Calculations on the CTB on (111) in aluminum (Al) (Fm-3m, #225) (compressed by 3% perpendicular to the plane, with the work term for that constant stress included) with r²SCAN (remark: rough) yield an expansion normal to the fault plane of 0.03 Å.
With ωB97M-V//ωB97X-D3(BJ), we obtain for the gas-phase dissociative ionization e⁻ + GeH2Me → GeHMe + H⁺ + 2 e⁻ (remark: not checked against measurements) a thermochemical threshold E<sub>th</sub>(0 K) of 15.76 eV.
With HSE06-D3(BJ)//r²SCAN+rVV10, we obtain for the etch step (*Si)3Si• + HF(g) → (*Si)3SiF + H(g) (the dangling bond taking F from HF) on H-terminated Si(111) with one H per top-layer Si atom (A = 1.15 nm² per surface cell) (remark: not checked against measurements) a pre-reaction adsorption energy, negative for a bound state of -0.17 eV and a reaction energy ΔE = E(separated products) − E(separated reactants) of 0.26 eV.
Calculations on the silicon nitride wet-etch step in which aqueous F⁻ with NH<sub>4</sub>⁺ breaks the Si-N bond of the model cluster Si(NH<sub>2</sub>)<sub>3</sub>-N(SiH<sub>3</sub>)<sub>2</sub> (microsolvated by 3 additional H2O, c(preassociated etchant) = 1 mol/L, associative path) with ωB97M-V/C-PCM//B3LYP-D4 (remark: this method missed its lab check) yield a G(INT3, adduct) − G(separated reactants) at 25 °C of -16.9 kJ/mol, a G(TS4) − G(separated reactants) for Si-N cleavage at 25 °C of 54.5 kJ/mol and a Gibbs free energy change from the separated reactants to the product complex at 25 °C of -31.9 kJ/mol.
With r²SCAN-D4//ωB97X-D3(BJ), we obtain for the gas-phase dissociation GaCl2(SMe) → GaCl2 + SMe (remark: not checked against measurements) a BDE at 0 K of 3.16 eV.
Calculations on the reaction O-[C3H9Si]* + Mo(NMe2)4 → O-Mo(NMe2)3* + [C3H9Si]NMe2 (Mo(NMe2)4 = tetrakis(dimethylamido)molybdenum) at a full inhibitor layer of (dimethylamino)trimethylsilane (bound by SiMe3(NMe2) + H* → SiC3H9* + C2H7N; 2.8 per nm²) on amorphous SiO2 with 4.1 OH per nm² (1.45 nm² cell, gas at 10 Pa) with transition-state theory on r²SCAN+rVV10 (remark: not checked against measurements; its electronic state is in doubt; one patch of a glass that a learned potential made; the slab has a lower form; with estimated vibrations) yield a log₁₀ of the net reaction rate per surface site (s⁻¹) at 150 °C, side reactions ignored of -33.0, a log₁₀ of the net reaction rate per surface site (s⁻¹) at 250 °C, side reactions ignored of -27.6 and a log₁₀ of the net reaction rate per surface site (s⁻¹) at 350 °C, side reactions ignored of -23.9.
With GGA-PBEsol, we obtain for wurtzite GaN co-doped with Sr (12.5% of cation sites) and Ge (12.5% of cation sites) (cell and ions relaxed to zero stress, single Ga<sub>36</sub>Sr<sub>6</sub>Ge<sub>6</sub>N<sub>48</sub> SQS cell) (remark: not checked against measurements; the gap is narrow, which makes responses unsure) an ε<sub>⊥</sub>^S (static, E ⊥ c) of 11.89 and an ε<sub>∥</sub>(0) for E ∥ c at fixed strain of 12.77.
Calculations on a free-standing 0.7 nm thick (001) film of Ni2Si (Pnma) (12 atomic layers, both faces Ni-terminated and cut 0.64 Å above the next Si layer) with PBEsol on rescaled r²SCAN geometries yield a N(E<sub>F</sub>) of 0.480 states/(eV atom).
With transition-state theory on rev-vdW-DF2//r²SCAN+rVV10, we obtain for MoOCl4 adsorbed on a full inhibitor layer of (dimethylamino)trimethylsilane (bound by SiMe3(NMe2) + H* → SiC3H9* + C2H7N; 2.7 per nm²), less one molecule per cell, on a-Al<sub>2</sub>O<sub>3</sub> slab with 7.2 surface OH per nm² (10 Pa gas pressure, 1.11 nm² cell) (remark: not checked against measurements; one patch of a glass that a learned potential made; the slab has a lower form; with estimated vibrations) a lg θ<sub>eq</sub> for molecular adsorption at 400 °C, with no reactions considered of -8.0.
Calculations on bond cleavage in MoO(NH<sub>2</sub>)Cl<sub>4</sub>* yielding MoO(NH)Cl<sub>4</sub>* and H* on the Mo/N-terminated (001) facet of β-phase Mo<sub>2</sub>N with rev-vdW-DF2 yield a r(N···H) of the scissile bond in the transition structure of 1.53 Å, a magnitude of the imaginary vibrational wavenumber at the saddle point, slab kept rigid of 1215 cm-1, a Bader charge on the adsorbate in the transition state (net) of -2.44 e and a ZPE difference between transition state and initial state of -0.20 eV.
With r²SCAN, we obtain for shear displacement of 1/3[2-1-10] across the (0001) slip plane in aluminum nitride (AlN) (P6<sub>3</sub>mc, #186) (cut between bilayers, i.e. shuffle set) (remark: not checked against measurements) a γ<sub>us</sub> (normal relaxation only) of 2866 mJ/m², a normalised shear displacement at the peak of the γ-line, out-of-plane relaxation only of 0.5 and a maximum restoring stress, relaxation along the plane normal only of 29.73 GPa.
With LAK ΔSCF on r²SCAN geometries, we obtain for an N atom (bonded to 5 Ti at 2.05 to 2.18 Å; 3.4 Å from the defect's centre; in the electrode's outer plane) at Mg on Hf's site (3.1 Å into the amorphous HfO2 from the electrode's outer plane) in a stack of amorphous HfO2 between TiN(001) electrodes with 5.2 more O per nm² (remark: atoms' shifts narrowly missed their lab check; one small model of the interface; the stack has a lower, rebuilt form) a N 1s core-electron binding energy (CEBE) from the Fermi level, with one-line calibration to experiment of 396.23 eV and a N 1s core-electron binding energy (CEBE) minus its mean inside the electrode without the defect of -1.00 eV.
Calculations on the reaction NH2(surface) + 1/2 F2(g) → F(surface) + 1/2 N2(g) + H2(g) on F-exchanged β-Si<sub>3</sub>N<sub>4</sub>(0001) (initially 6.0 NH<sub>2</sub> and 6.0 NH per nm², 0.7 NH<sub>2</sub> per nm² replaced by F) (A = 1.50 nm² per surface cell) with RPBE//r²SCAN+rVV10 (remark: not checked against measurements) yield a mean ΔE<sub>rxn</sub> from zero up to this coverage of -3.04 eV.
With HSE06 ΔSCF, we obtain for a Si atom (bonded to 3 O at 1.61 to 1.64 Å and 1 Si at 2.40 Å; 1.2 Å from the defect's centre; 3.3 Å into the amorphous SiO2 from the interface) at an O vacancy (charge 0; 2.7 Å into the amorphous SiO2 from the interface) in a stack of SiO<sub>2</sub>/Si(001) stack (structure 3) (remark: atoms' shifts narrowly missed their lab check; one small model of the interface; the frozen core made Si's shifts 12% too large in test molecules) a Si 2p core-level shift relative to the same atom in the defect-free structure of -0.72 eV.
With r²SCAN+rVV10//rev-vdW-DF2, we obtain for the reaction Ru(PhEt)(chd)* → Ru(cyclo[CH2CHCHCHCHCH])(PhEt)* + H* on Ru(0001) precovered with 5.0 H per nm² (1.59 nm² cell, PhEt: ethylbenzene, chd: 1,3-cyclohexadiene) (remark: the same calculation in rev-vdW-DF2 missed its lab check on clean surfaces' barriers; the search may have missed a lower arrangement of the layer; any barrier to entering the layer is left out) an apparent activation energy relative to the gas-phase reactant of -0.97 eV.
With PBE0-D3(BJ)//ωB97X-D3(BJ), we obtain for the gas-phase dissociative ionization e⁻ + Rh(MeCp)(CO) → Rh(CO) + MeCp⁺ + 2 e⁻ (remark: not checked against measurements; a ground state's spin is unsure) a thermochemical threshold E<sub>th</sub>(0 K) of 10.80 eV.
With r²SCAN+rVV10//rev-vdW-DF2, we obtain for Al(CH3CH(CH3)O) adsorbed on Al-terminated Al3Ti(110) (remark: the same calculation in rev-vdW-DF2 missed its lab check) a reaction energy to form it from solid aluminum and gaseous CH<sub>4</sub>, H<sub>2</sub>O and H<sub>2</sub> of 0.88 eV.
With harmonic transition-state theory on rev-vdW-DF2, we obtain for H loss from C<sub>6</sub>H<sub>6</sub>* to give H* and cyclic CCHCHCHCHCH* on Mo(321) (remark: this method missed its lab check on barriers) a log10 of the rate constant of the forward reaction in s⁻¹ at 200 °C of 5.7, a log10 of the rate constant of the forward reaction in s⁻¹ at 300 °C of 7.0, a log10 of the rate constant of the forward reaction in s⁻¹ at 400 °C of 8.0, a log10 of the site-normalized backward rate constant in s⁻¹ at unit coverages, 300 °C of 4.1 and a log10 of the reaction probability per incident gas molecule at 300 °C of 0.0.
With harmonic transition-state theory on r²SCAN+rVV10//rev-vdW-DF2, we obtain for MoO<sub>2</sub>Br<sub>2</sub>* dissociation into MoO<sub>2</sub>Br* and Br* on the Si-terminated (112) surface of tetragonal MoSi<sub>2</sub> with 12.1 preadsorbed O atoms per nm² (lateral cell area: 1.24 nm²) (remark: the same calculation in rev-vdW-DF2 missed its lab check on clean surfaces' barriers; the surface itself rearranges; the layer has a lower arrangement that the search missed; the layer rearranges into a higher form than its reference, and a lower one may exist; may include a further rebuilding of the surface) a log10 of the site-normalized backward rate constant in s⁻¹ at unit coverages, 300 °C of -2.3.
With transition-state theory on RPBE-D3(0) on r²SCAN+rVV10 geometries, we obtain for Cl/1H-WS<sub>2</sub> (one Cl atom, pristine free-standing monolayer) (remark: not checked against measurements; the atom probably desorbs more easily than it passes; rough, by a factor of ten or more; no tunnelling) a log10 of the hopping rate in 1/s over the barrier through the sheet, from the landing position at 25 °C of -138.8 and a log10 of the hopping rate in 1/s over the barrier through the sheet, from the landing position at 400 °C of -55.5.
With r²SCAN+rVV10, we obtain for SnCl<sub>4</sub> adsorbed on the clean Si-Co-Si-terminated CoSi<sub>2</sub>(111) surface (not dissociated, surface concentration 0.91E14 cm-2) (remark: partly dissociated, with a bond stretched by over 18%; at best metastable, as a reacted form is lower in r2SCAN+rVV10) a shortest interfacial Sn-Si bond, adsorbate Sn to substrate Si of 2.63 Å, a shortest interfacial Cl-Co bond, adsorbate Cl to substrate Co of 2.46 Å, a shortest interfacial Cl-Si bond, adsorbate Cl to substrate Si of 2.26 Å and a maximum adsorption-induced Sn–Cl bond length change of 0.586 Å.
With ωB97M-V//r²SCAN+rVV10, we obtain for AlMe3 adsorbed on bare bixbyite Y2O3(111) (coverage 0.52 per nm², intact) (remark: not checked against measurements; counts from the monomer, though the vapour can be largely dimers) an E<sub>ads</sub> (negative for stable adsorption) of -2.95 eV.
With HSE06 on r²SCAN geometries, we obtain for an O atom (bonded to 2 Ga and 1 Zn; 2.79 Å from the defect) at an O vacancy holding two H (charge +2; as one H on metal and a hydroxyl; the missing O was bonded to 1 In, 1 Ga and 2 Zn; nearest metals Ga at 1.8 Å, In at 2.1 Å, Zn at 2.4 Å, Zn at 2.5 Å and In at 3.5 Å) in InGaZnO<sub>4</sub> (amorphous, quench rate = 270 K/ps) (remark: such values missed their lab check; a learned potential made the glass) a ¹⁷O quadrupole coupling constant (C_Q) of 6.26 MHz.
With HSE, we obtain for P on Ge's site next to a vacancy of Si in zinc-blende SiGe (F-43m) (an ordered alloy, charge 0, spin 1/2, about Cs symmetry, nucleus: Si with 4 Ge at 2.40 to 2.41 Å, 6.1 Å from the atom with the most spin, mean of 2 alike) (remark: the isotropic part lacks core polarization) a Fermi-contact hyperfine coupling a for silicon-29 of -11.7 MHz and an anisotropic ²⁹Si hyperfine constant b (A∥ = a + 2b) of -2.40 MHz.
With r²SCAN, we obtain for a Zn atom (neighbours O at 1.86, 1.93 and 2.20 Å; nearest metal Ga at 2.62 Å; 1.65 Å from the defect) with the most spin in its sphere at an O vacancy (charge +1; the missing O was bonded to 1 Ga and 2 Zn; nearest metals Zn at 1.6 Å, Ga at 2.0 Å, Zn at 2.2 Å, Ga at 3.2 Å and In at 3.6 Å) in a-In–Ga–Zn–O with cation ratio In:Ga:Zn = 1:4:1 (remark: not checked against measurements; a learned potential made the glass; the isotropic part lacks core polarization; this form is never the stable one in HSE06) a contact hyperfine coupling to the Zn-67 nucleus of 342 MHz, a principal ⁶⁷Zn hyperfine coupling constant of smallest magnitude of 327 MHz, a zinc-67 principal hyperfine parameter A of intermediate magnitude of 332 MHz and a largest-magnitude ⁶⁷Zn A-tensor principal component of 366 MHz.
With PBE0-D3(BJ)//ωB97X-D3(BJ), we obtain for the gas-phase dissociative ionization e⁻ + SeH(OMe) → Se(OMe)⁺ + H + 2 e⁻ (remark: not checked against measurements) a thermochemical threshold E<sub>th</sub>(0 K) of 11.56 eV.
Calculations on the first transition state in the aqueous cleavage of the Si-O bond of Si(OCH3)2(CH2OC(O)(C(CH3)(=CH2)))-OCH3 by acid hydrolysis with H3O⁺ (3 further explicit waters, etchant at 1 mol/L, associative path; at this point: Si-O forms and H transfer) with ωB97M-V/SMD//B3LYP-D4 yield a WBI of the Si–O bond to the leaving group of 0.76, an IAO charge on the central Si atom of 1.76 e, a leaving O atom charge (IAO) of -0.75 e and a Si-O Wiberg bond order (forming bond) of 0.19.
Calculations on an In atom (bonded to 5 O; 3.94 Å from the defect) at interstitial H (charge -1; as H on metal; nearest metals In at 1.8 Å, In at 2.1 Å, Zn at 2.6 Å, Ga at 3.1 Å and In at 3.2 Å) in a-In–Ga–Zn–O with cation ratio In:Ga:Zn = 3:1:2 with HSE06 on r²SCAN geometries (remark: such values missed their lab check, which had only other elements; a learned potential made the glass; usually not the lowest form at this charge) yield a ¹¹⁵In quadrupolar coupling constant C_Q of -222 MHz.
With GGA-PBEsol, we obtain for O in fcc Rh at the Σ = 11 symmetric tilt boundary, GB plane (113), rotation axis [1-10] (solute coverage of one atom per 0.84 nm²) (remark: the same calculation in r2SCAN missed its lab check) a solute trapping energy at the most stable trap site relative to an interstitial site in bulk Rh, negative if trapped of -0.71 eV.
Calculations on an O vacancy in amorphous In-Ga-Zn oxide (In:Ga:Zn = 1:1:2) (162-atom sample no. 4) with r²SCAN (remark: a learned potential made the glass; not checked against measurements; corrected for the glass's own relaxation) yield a long-range E<sub>m</sub> from the lowest-energy site in the +2 charge state of 1.09 eV.
With LDA, we obtain for monoclinic Hf<sub>0.5</sub>Zr<sub>0.5</sub>O<sub>2</sub>, space group P21/c, doped with aluminum (6.25% of cation sites) and containing 1.56% compensating oxygen vacancies (in-plane cell vectors of the polar phase's (001) plane scaled by 0% biaxial strain, own orientation of lowest energy, one special quasi-random Hf<sub>15</sub>Zr<sub>15</sub>Al<sub>2</sub>O<sub>63</sub> cell) (remark: not checked against measurements) a shortest cell edge in the pseudocubic setting of 4.977 Å, a middle pseudocubic lattice parameter of 5.179 Å and a longest pseudocubic lattice constant of 5.214 Å.
With LDA, we obtain for a rutile TiO<sub>2</sub>/HfO<sub>2</sub> (001) superlattice (3 and 1 cation planes in turn, stress-free, space group Imma, the ideal rutile cell's axes a ≤ b, single domain at 0 K and fixed strain) (remark: the same calculation in r2SCAN+rVV10 missed its lab check; undoped rutile TiO2 comes out much too soft) a mean out-of-plane relative permittivity over a field sweep of ±1 MV cm⁻¹ of 171, an out-of-plane polarisation induced by a field of 1 MV/cm of 15.03 μC/cm2 and a W<sub>st</sub> (1 MV/cm, E ⊥ layers) of 6.97 J/cm³.